Simulation summary

We ran DFT-r2SCAN on Al1 Ge1 P1 (No. 156) and found that its mass density is 3.380 g cm⁻³, its mean distance to the closest neighbouring atom is 2.379 angstrom, its unit-cell edge length a is 3.920 angstrom, its lattice parameter c is 9.641 angstrom and its ⟨d$_{NN}$⟩ (Ge site, 4-fold coordination) is 2.423 angstrom.
When Mo1 Si1 Ta1 (No. 46) is calculated with PET-MAD-S 1.6 (machine-learned potential), the VRH shear modulus G is 121.8 GPa, the E$_{Hill}$ is 302.4 GPa, the Poisson's ratio from the Hill-averaged bulk and shear moduli is 0.242, the polycrystalline longitudinal sound velocity is 5.667 km s⁻¹, the S-wave velocity of the polycrystalline material is 3.307 km s⁻¹ and the Θ$_{D}$ (elastic) is 441.2 K.
We ran DFT-HSE06 on Al3 In3 P2 Sb4 (No. 156) (with the lattice vectors of Ga$_{3}$Al$_{3}$P$_{2}$Sb$_{4}$) and found that its theoretical electronic band gap is 0.36 eV.
We ran DFT-HSE06 on Li2CdI4 (I-42m) (remark: without LO-TO splitting) and found that its highest Γ-point phonon frequency is 279 cm-1.
We ran r2SCAN+D3(BJ)-ATM on Mg6 O3 S1 Se2 (No. 1) and found that its average electronic part of the relative permittivity is 3.966 and its mean long-wavelength refractive index is 1.992.
When Al3 Cu1 Ni1 Rh1 (No. 99) is calculated with optB88-vdW, the atomic volume is 13.1 Å³/atom.
We ran SCAN on Al1 Ga3 N2 P2 (No. 8) and found that its effective mass of electrons is 0.16 m₀.
We ran WC on HfAuGa (F-43m) and found that its E$_{form}$ is -0.53 eV/atom.